Computed values

crystal  space group  case  method  remark  result  observed
B2NP  P-4m2  -  PBEsol  doubtful: the gap is so narrow that the bands may be inverted  electron effective mass 0.23 m_e  -
rhombohedral La-Ag-Pd-In compound LaAgPdIn  R3m, no. 160  -  PET-OMat-S (machine-learned potential)  -  formation energy -0.55 eV/atom  -
cubic Mo-Cu compound Mo₃Cu  Pm-3n, no. 223  -  PET-OMat-S (machine-learned potential)  -  lowest optical phonon at the zone centre (negative if imaginary) -27.97 cm⁻¹  -
Pd2Si3  P63/mmc  -  PBEsol  -  density of states within about 0.2 eV of the Fermi level 0.278 states/eV per atom; shear modulus (Hill average) 15.56 GPa; Young's modulus (Hill average) 45.16 GPa; elastic constant C11 181.5 GPa; elastic constant C12 152.9 GPa; elastic constant C13 110.1 GPa  -
hexagonal tin germanide (SnGe)  P-6m2, no. 187  -  PBEsol  -  volume 28.6 Å³/atom  -
CaTiN2  I-42d  -  PBEsol  -  calculated band gap 2.62 eV  -
trigonal Na-Li-La-Bi compound NaLi₂LaBi₂  P-3m1, no. 164  -  PBEsol  -  volume 25.2 Å³/atom  -
orthorhombic V-Ru-Co-Pt compound VRuCoPt  Pmmm, no. 47  -  BLYP  doubtful: it includes the strain energy of another functional's geometry  energy of mixing from VRuPt2 and VRuCo2 in the P4/mmm structure -19.63 meV/atom  -
Pd3Si  C2/m  -  PBEsol  -  density 10.25 g/cm³; mean distance to the nearest neighbour 2.396 Å; lattice constant a 7.635 Å; lattice constant b 7.620 Å; lattice constant c 5.385 Å; β of the conventional cell 134.1 °  Pd3Si (Pnma): density 10.118 g/cm³ (X-ray)
tetragonal Ru-Al compound RuAl₂  I4/mmm, no. 139  uniaxial strain ε = -2.25% along [110]  GAM  -  volume 13.5 Å³/atom  -
rutile vanadium dioxide  -  at 5 GPa  HSE06  -  magnetic moment 0.33 μB/atom  -
tetragonal Sr-Cu-In compound SrCuIn₃  I4mm, no. 107  lattice parameters set to LaCuIn₃ values  MS-PBEl  -  density of states within about 0.2 eV of the Fermi level 0.349 states/eV per atom  -
orthorhombic Zn₂MgSrH₇F  Amm2, no. 38  -  mBEEF  -  hole mass (harmonic mean over directions) 0.731 m_e  -
Ga5P4Sb  Cm  -  MACE-MPA-0 (machine-learned potential)  -  bulk modulus 71 GPa  -
trigonal magnesium cadmium telluride (MgCd₂Te₃)  P3m1, no. 156  -  M06  -  calculated band gap 2.27 eV  -
rhombohedral Ga₂In₅Sb₃As₄  R3m, no. 160  -  PET-OMAD-S (machine-learned potential)  -  formation energy -0.13 eV/atom  -